Computed values

ScPd3Au3 [R-3], (0001) surface, 9.3 Å thick layer / r2SCAN / average nearest-neighbor distance: 2.733 Å / slab thickness d between the centres of the outermost atoms: 7.115 Å / minimum nearest-neighbour distance: 2.676 Å
TiMo3Se8 [P-6m2], As_Se center (site 2 of 4), 1 in every 24 substituted / r²SCAN+D3(BJ) / substitutional energy: 1.50 eV
Co4Ni3 [Immm] / PBEsol / lowest optical phonon frequency at Γ (imaginary shown as negative): 92.98 cm-1
Pd6Ag5Sn [P2/m], neutral Sn-on-Ag antisite (next to 2 Ag, 8 Pd and 2 Sn), 24-atom cell, from the pure elements / r2SCAN / formation enthalpy: -0.99 eV
Pt6Ni2Al [C2/m], (001) surface, 7.7 Å thick layer / N12 / total magnetic moment per atom: 0.00 μB per atom
Y2PTe [P63/mmc], (11-20) surface, 8.1 Å thick layer / r²SCAN+SOC / WF: 3.39 eV
Sb6Se6Te2S [Cm] / HSEsol (remark: doubtful: it includes the strain energy of another functional's geometry) / ΔE_mix vs. R3m Sb2Se2Te and R3m Sb2Se2S: 0.164 meV atom⁻¹
BaGaP2O8 [P-3], Sb_P center, 1 in every 6 substituted / PBEsol / substitutional energy: 5.37 eV